* trigonal ordered Sn0.25Si0.75 (space group P-3m1), neutral tin vacancy, supercell of 32 atoms, under tin-rich conditions: GGA-PBE (remark: doubtful: it includes the strain energy of another functional's geometry) energy of formation 1.1 eV
* Ga2BiSe4 (space group P4/nnc), neutral Cu interstitial, 28-atom cell: rev-vdW-DF2 theoretical widest band gap in the vicinity of the Fermi level 0.929 eV, theoretical ε(lowest unoccupied) − ε(highest occupied) 0.000 eV
* trigonal magnesium zinc oxide MgZn5O6 (space group P31m): GGA-PBE bulk modulus 127 GPa
* monoclinic PdNiGeSi (space group P2_1/m): GGA-PBEsol D(E) averaged from about 0.4 eV below to about 0.4 eV above EF 0.337 states/eV per atom
* orthorhombic ordered W0.5Mo0.5O3 (space group Cmcm), tungsten-site niobium, 1 out of 4: PET-MAD-S 1.6 (machine-learned potential) substitution energy -0.2 eV
* trigonal ordered W0.5Mo0.5Te2 (space group P-3m1), tellurium-site bismuth (site 3 of 4), 1 out of 24: LDA (remark: doubtful: it includes the strain energy of another functional's geometry) substitution energy 1.4 eV
* LaCu2In, (110) film, about 7 Å thick: r²SCAN D(E) averaged from about 0.2 eV below to about 0.2 eV above EF 0.624 states/eV per atom
* tetragonal ordered Hf1.5Zr0.5Au3In3 (space group I-42m): PET-MAD-S 1.6 (machine-learned potential) G_Hill 32.80 GPa, Young's modulus E in the Hill approximation 89.21 GPa, Γ-point frequency of the computational cell's topmost phonon branch 187.8 1/cm, E_mix (ref. Zr2Au3In3 and Hf2Au3In3, both P-4m2) 3.204 meV per atom